LAK ΔSCF on r²SCAN geometries gives a Zn atom (neighbours O at 1.84, 1.86 and 1.87 Å; nearest metal Ga at 3.04 Å; 2.29 Å from the defect) at an O vacancy (charge +2; the missing O was bonded to 1 In and 3 Zn; nearest metals In at 2.2 Å, Zn at 2.3 Å, Zn at 2.4 Å, Zn at 2.5 Å and Ga at 3.6 Å) in amorphous InGaZnO4 of low density (5.24 g/cm³) (remark: not checked against measurements; a learned potential made the glass; includes a lasting rearrangement of the glass; without the cell's charged background, about 0.2 eV higher per unit of positive charge) a core-level Zn 2p binding-energy shift (relative to its element's mean in the defect-free film) of 0.27 eV.